Calculated properties

[HISS+SOC] InGaNAs (space group Pmc21), (110) surface, 13.2 Å film: computed energy band gap = 1.39 eV
[PBEsol] Ba2FeNbO6 (space group Fm-3m) (remark: not the ground state): max. atomic spin moment m_s = 3.909 Bohr magnetons